Computed values

With HSE06, we obtain for a pair made of P incorporated on the Si sublattice and interstitial C (P_Si–Cᵢ) in 4H-SiC (4H polytype, charge 0, spin 1/2, on the hexagonal site of Si, about Cs symmetry, nucleus: C with 1 C at 1.40 Å, 1 P at 1.67 Å and 2 Si at 1.99 to 2.21 Å, part of the defect and with the most spin) a carbon-13 contact hyperfine coupling of 37.5 MHz, a dipolar part of the ¹³C hyperfine interaction, (A∥ − A_iso)/2 of 44.8 MHz, a Voronoi spin population of the atom of 0.480 electrons, a PAW-sphere s spin population of the atom of 0.013 electrons and a site-projected net spin of p character (PAW sphere) of 0.244 electrons.